1. 2H delafossite AgAlO2, uniaxial [0001] strain of +2%: HISS calculated band gap 3.38 eV [measured: unstrained AgAlO2 (orthorhombic β, Pna21): band gap = 2.95 eV]
2. Ag3BiS4 [I-42m]: HISS (remark: doubtful) calculated band gap 0.81 eV